Computed values

Q: What does r2SCAN+rVV10 give for a surface O atom (bonded to H and Si, and to Al of the adsorbate; donating an H bond to Cl; level with the adsorbate-free surface's top heavy atom) beside the adsorbed product of the step Al-O-H* + HfCl4 → Al-O-HfCl3* + HCl (earlier: AlMe3 monomer binds at O-H and loses Me as CH4, then H2O replaces the grafted group's Me with OH, releasing CH4 (twice)) on α-cristobalite SiO2(101) slab with single (Q3) silanols at a coverage of 4.9 nm⁻² (at a coverage of 0.61/nm²) (remark: the product may have lower forms)?
A: The d_O-H is 1.00 angstrom, the d_O-Si is 1.68 angstrom, the r(O_surf–Al_ads) is 1.93 angstrom and the H···acceptor distance of the hydrogen bond donated to Cl is 2.05 angstrom.

Task: estimate the r2SCAN+rVV10 result for a surface O atom (bonded to H and Al, and to Ti of the adsorbate; 0.7 Å below the adsorbate-free surface's top heavy atom) beside intact adsorbed TiI4 on a-Al2O3 with OH coverage of 7.2 nm⁻² (at a coverage of 0.90/nm²) (remark: one small patch, and a learned potential made the glass; the surface is metastable, as it has a lower form; partly dissociated, with a bond stretched by over 18%; a bond of the surface opens).
Answer: d_O-H 0.96 angstrom, d_O-Al 1.83 angstrom and r(O_surf–Ti_ads) 1.97 angstrom

Task: estimate the r2SCAN+rVV10 result for a surface O atom (bonded to H and Hf, and to Hf of the adsorbate; donating an H bond to I; 0.1 Å above the adsorbate-free surface's top heavy atom) beside reacted HfI4 (split into HfI3 (on Hf and O) and I (on Hf)) on hydroxylated monoclinic HfO2 (-111) facet with 2.3 terminal OH and 2.3 μ-OH groups per nm² (at a coverage of 0.76/nm²) (remark: other products may be lower).
Answer: d_O-H 1.00 angstrom, d_O-Hf 2.14 angstrom, r(O_surf–Hf_ads) 1.98 angstrom and H···acceptor distance of the hydrogen bond donated to I 2.29 angstrom

Task: estimate the r2SCAN+rVV10 result for a surface O atom (bonded to H and Ga, and to Ga of the adsorbate; 0.3 Å below the adsorbate-free surface's top heavy atom) beside the adsorbed product of the step O-H* + O-GaMe2* → (O)2GaMe* + CH4 (earlier: GaMe3 binds at O-H and loses Me as CH4) on a-InGaZnO4 with OH coverage of 6.9 nm⁻² (at a coverage of 0.86/nm²) (remark: one small patch, and a learned potential made the glass; the surface is metastable, as it has a lower form; the product may have lower forms).
Answer: d_O-H 0.96 angstrom, d_O-Ga 1.88 angstrom and r(O_surf–Ga_ads) 2.06 angstrom

Task: estimate the r2SCAN+rVV10 result for a surface O atom (bonded to H, and to Cl of the adsorbate; donating an H bond to O; 1.2 Å above the adsorbate-free surface's top heavy atom) beside reacted Cl2 (split into Cl (on Zr) and ClHO (with OH from the slab, on Zr)) on (-111)-oriented monoclinic ZrO2 after surface hydroxylation (4.5 × 10¹⁴ OH/cm² in bridging sites) (at a coverage of 0.75/nm²) (remark: other products may be lower).
Answer: d_O-H 1.00 angstrom, r(O_surf–Cl_ads) 1.71 angstrom and H···acceptor distance of the hydrogen bond donated to O 1.71 angstrom